{"compound": "α-Al2O3", "space_group": "R-3c", "system": "Ca on Al's site next to a vacancy of Al, charge -3, spin 1/2, about C1 symmetry, nucleus: Al with 6 O at 1.79 to 1.99 Å, 1.79 Å from the atom with the most spin", "method": "PBEsol on HSE06 geometries", "aluminum-27 nuclear quadrupole coupling eQV_zz/h [MHz]": -7.55, "N↑ − N↓ in the atom's Voronoi cell [electrons]": -0.001}
{"compound": "wurtzite aluminum nitride", "space_group": "P63mc, No. 186", "system": "zinc-hydrogen pair (Zn_Al–H_i), charge +1, spin 1/2, about Cs symmetry, nucleus: Al with 4 N at 1.88 to 1.90 Å, 4.94 Å from the atom with the most spin, mean of 2 alike", "method": "PBEsol on HSE06 geometries", "aluminum-27 nuclear quadrupole coupling eQV_zz/h [MHz]": -1.78, "N↑ − N↓ in the atom's Voronoi cell [electrons]": 0.006}
{"compound": "MgO", "space_group": "Fm-3m", "system": "Al on Mg's site next to a vacancy of Mg, charge +1, spin 1, about C2v symmetry, nucleus: Al with 6 O at 1.91 to 2.05 Å, part of the defect, 3.58 Å from the atom with the most spin", "method": "HSE06", "aluminum-27 nuclear quadrupole coupling eQV_zz/h [MHz]": -1.77, "asymmetry of the EFG tensor": 0.42, "N↑ − N↓ in the atom's Voronoi cell [electrons]": -0.001}
{"compound": "alpha-quartz germania", "space_group": "P3121, No. 152", "system": "aluminum substituting for germanium (Al_Ge), charge +1, spin 1, about C2 symmetry, nucleus: Al with 4 O at 1.68 to 1.84 Å, part of the defect, 1.84 Å from the atom with the most spin", "method": "PBEsol on HSE06 geometries", "aluminum-27 nuclear quadrupole coupling eQV_zz/h [MHz]": -15.5, "N↑ − N↓ in the atom's Voronoi cell [electrons]": -0.015}